oxidation of the Si–H bond in SiH2(OH)-H by peracetic acid in aqueous solution, multistep oxidation in 1 M etchant with 3 extra explicit solvent waters / ωB97M-V/C-PCM//B3LYP-D4 (remark: this method missed its lab check; the change with temperature is unreliable) / lg(k/s⁻¹) per bond from Eyring theory at 80 °C and c(etchant) = 1 mol/L: -3.9
aqueous oxidation of the Si-Si bond of SiHF2-SiH3 (a silicon cluster model) by peracetic acid with HF, 3 extra waters included explicitly, relative to the preassociated etchant at 1 M, multistep oxidation path / r2SCAN-D4/SMD//B3LYP-D4 (remark: this method missed its lab check; the change with temperature is unreliable) / decadic logarithm of the Eyring–Polanyi rate per bond in s⁻¹ at 80 °C with the pre-formed etchant complex at 1 mol dm⁻³: 7.8
cleavage of the In–O bond by the oxygen atom of NH2OH in an In(OH)2(H2O)-OIn(OH)2(H2O) cluster representing In2O3 in water, 3 extra explicit H2O, [etchant] = 1 M, incoming ligand coordinates to the metal first / LC-ωPBE-D3(BJ)/SMD//B3LYP-D4 (remark: this method missed its lab check; the change with temperature is unreliable; the metal has fewer neighbors than in many solids, so may react far more easily than its film; the metal may hold too few waters; ωB97M-V's barriers on metals are below measured ones; forms with a further bridge, which can be much lower, were left out) / lg(k/s⁻¹) per bond from Eyring theory at 80 °C and c(etchant) = 1 mol/L: 5.8
splitting of the silicon–nitrogen bond of Si(NH2)2-NH in the Si(NH2)2NH(SiH2NH)3 ring, a molecular model of silicon nitride, through H3O⁺-mediated acid hydrolysis in water, 3 additional explicit water molecules, 1 M etchant, associative mechanism / r2SCAN-D4/SMD//B3LYP-D4 (remark: this method missed its lab check; the change with temperature is unreliable; probably overstates the barrier, as another protonated group would leave first; ωB97M-V's Si-N barriers are far below those from measured etch rates) / lg(k/s⁻¹) per bond from Eyring theory at 80 °C and c(etchant) = 1 mol/L: 3.3 / lg(k/s⁻¹) per bond from Eyring theory at 160 °C and c(etchant) = 1 mol/L: 5.0
Si-Si bond breaking in Si(OH)2-Si by H2O with H3PO4 assistance, edge site, ten-atom Si cage with H termination, (100)-face cluster model, aqueous, 3 additional explicit water molecules, 1 M etchant, associative mechanism / PBE0-D3(BJ)/SMD//B3LYP-D4 (remark: this method missed its lab check; the change with temperature is unreliable) / lg(k/s⁻¹) per bond from Eyring theory at 80 °C and c(etchant) = 1 mol/L: -0.8 / lg(k/s⁻¹) per bond from Eyring theory at 160 °C and c(etchant) = 1 mol/L: -0.5
solution-phase (water) cleavage of Ge-H in cluster GeH(SiH3)2-H representing SiGe, by H2O aided by NH3, 3 extra explicit H2O, [etchant] = 1 M, direct route, no adduct / LC-ωPBE-D3(BJ)/SMD//B3LYP-D4 (remark: this method missed its lab check; the change with temperature is unreliable; ωB97M-V's barriers for Ge and SiGe are far above those from measured etch rates) / lg(k/s⁻¹) per bond from Eyring theory at 80 °C and c(etchant) = 1 mol/L: -10.0
aqueous oxidation of the Ge-Ge bond of GeH3-GeH3 (a cluster model of germanium) by H2O2 with HF, +3 explicit H2O, [preassociated etchant] = 1 M, one-step oxidation / PBE0-D3(BJ)/SMD//B3LYP-D4 (remark: this method missed its lab check; the change with temperature is unreliable; B3LYP-D4 and ωB97M-V disagree, so the saddle may be misplaced; ωB97M-V's barriers for Ge and SiGe are far above those from measured etch rates) / decadic logarithm of the Eyring–Polanyi rate per bond in s⁻¹ at 80 °C with the pre-formed etchant complex at 1 mol dm⁻³: -10.0
acid hydrolysis of the Si–O bond in SiF3-OTi(OH)3 (titanium silicate cluster model) with H3O⁺ in aqueous solution, 3 additional explicit water molecules, 1 M etchant, associative mechanism / PBE0-D3(BJ)/SMD//B3LYP-D4 (remark: this method missed its lab check; the change with temperature is unreliable; the metal has fewer neighbors than in many solids, so may react far more easily than its film; the metal may hold too few waters; forms with a further bridge, which can be much lower, were left out) / lg(k/s⁻¹) per bond from Eyring theory at 80 °C and c(etchant) = 1 mol/L: 3.7 / lg(k/s⁻¹) per bond from Eyring theory at 160 °C and c(etchant) = 1 mol/L: 3.6
aqueous cleavage of the Si-Si bond of SiF-Si at a corner of a ten-atom cage cut from silicon and capped with H, as on a (111) face (a cluster model of silicon) by water (helped by H3PO4), 3 additional explicit water molecules, 1 M etchant, associative mechanism / r2SCAN-D4/SMD//B3LYP-D4 (remark: this method missed its lab check; the change with temperature is unreliable) / lg(k/s⁻¹) per bond from Eyring theory at 80 °C and c(etchant) = 1 mol/L: -4.3 / lg(k/s⁻¹) per bond from Eyring theory at 160 °C and c(etchant) = 1 mol/L: -3.1
the aqueous cleavage of the B-N bond of B(NH2)2-NHB(NH2)2 (a cluster model of boron nitride) by water (helped by H3PO4), 3 further explicit waters, etchant at 1 mol/L, associative path / PBE0-D3(BJ)/SMD//B3LYP-D4 (remark: this method missed its lab check; the change with temperature is unreliable; probably overstates the barrier, as another protonated group would leave first) / lg(k/s⁻¹) per bond from Eyring theory at 80 °C and c(etchant) = 1 mol/L: 3.3 / lg(k/s⁻¹) per bond from Eyring theory at 160 °C and c(etchant) = 1 mol/L: 5.1
H3O⁺-mediated Ta–O bond hydrolysis in TaO(OH)2–OTaO(OH)2 (Ta2O5 cluster model) in aqueous solution, 4 additional explicit water molecules, 1 M etchant, hydrolysis / ωB97M-V/C-PCM//B3LYP-D4 (remark: this method missed its lab check; the change with temperature is unreliable; the metal has fewer neighbors than in many solids, so may react far more easily than its film; the metal may hold too few waters; ωB97M-V's barriers on metals are below measured ones; forms with a further bridge, which can be much lower, were left out) / lg(k/s⁻¹) per bond from Eyring theory at 80 °C and c(etchant) = 1 mol/L: 0.0 / lg(k/s⁻¹) per bond from Eyring theory at 160 °C and c(etchant) = 1 mol/L: 2.3
H2O2/HCl oxidation of the Ge-Ge bond in GeH(OH)2-GeH3, a cluster model of germanium, in water, 3 extra waters included explicitly, relative to the preassociated etchant at 1 M, multistep oxidation path / PBE0-D3(BJ)/SMD//B3LYP-D4 (remark: this method missed its lab check; the change with temperature is unreliable; B3LYP-D4 and ωB97M-V disagree, so the saddle may be misplaced; ωB97M-V's barriers for Ge and SiGe are far above those from measured etch rates) / decadic logarithm of the Eyring–Polanyi rate per bond in s⁻¹ at 80 °C with the pre-formed etchant complex at 1 mol dm⁻³: -5.9